First-principles data

formula, symmetry, system, theory, remark, net magnetic moment [μB/atom], measured
Gd3Pt6NiC2, P63/mmc, -, PBE+U, -, 1.83, -
Na₂CrFeF₆, C2/m, -, r2SCAN, -, 0.77, -
La₂MnAlO₆, P4/mmm, at 8 GPa, r2SCAN, -, 0.40, -
Pb₂FeNbO₆, P4/mmm, +2.4% biaxial strain in the (001) plane, revPBE, not the ground state, 0.43, -
TiFe₂Pd, P4mm, -, PBEsol, -, 1.09, -
LaCeLi2Sn2, P-6m2, on the lattice of LaCeCu2Sn2, r2SCAN, -, 0.17, -
Sr₂NbRuO₆, I4/m, -, r2SCAN, -, 0.10, -
Co₂NiCu, Imm2, +2.4% shear strain between [100] and [010], PBEsol, -, 0.96, -
Cs₂VPbCl₆, Fm-3m, on the lattice of Cs2VPbBr6, PBE, -, 0.30, -
W7Co, C2/m, -, LDA, not the ground state, 0.18, -
BaSrRu₂O₆, Imm2, at 10 GPa, rev-vdW-DF2, -, 0.31, -
WReS4, P-6m2, at 4.5 GPa, LDA (VWN), -, 0.00, -
NbCoNiSi2, I-4m2, on the lattice of HfCoNiSi2, PBEsol, -, 0.17, -
Na₂Mn₃VO₈, R-3m, at 4 GPa, LDA, -, 0.66, -
PtNi₃, Pmmm, +0.8% uniaxial strain along [010], LDA, -, 0.54, unstrained Ni0.75Pt0.25 (alloy): saturation moment per atom 0.44 μB
LiMnAs, P4/nmm, "+2% uniaxial strain along [110], other dimensions held", PBEsol, -, 0.52, -
VPtS₄, P2/m, at 6 GPa, PBEsol, -, 0.18, -
Cs3Mn2F7, I4/mmm, -, r2SCAN, -, 0.00, -
Fe₃Co₂Pd, P-3m1, -, optB86b-vdW, -, 2.00, -
Ti₂NbVS₈, Pmmm, +4.5% shear strain between [010] and [100], HSE06, -, 0.12, -
LuTiAl₂O₆, P4/mmm, -, PBEsol+U, -, 0.10, -
TiNbO₄, I-4m2, -, RPBE, -, 0.11, -
MnTi2O4, Imm2, -, LDA, -, 0.09, -
TiMn₅Sn₂, Amm2, -1.5% biaxial strain in the (100) plane, PBE, doubtful, 1.13, -
MnRu3, Cmmm, -, PBE, -, 1.01, -
Pd₄Ni₃, R-3m, -, PBEsol, -, 0.50, -
CsAlCrO₄, Imm2, -, PBE+U, -, 0.00, -
MoVS₄, P-3m1, -, r2SCAN, -, 0.15, -
LuGd₂Ru₄Ge₄, Immm, -, PBE+U, -, 1.30, -
Fe2CoNi, Pmm2, -, PBE, -, 1.74, -
Ni₃Cu, Cmmm, -, WC, -, 0.35, -
Ca₂LuVO₆, P2₁/c, -, PBE+U, -, 0.00, -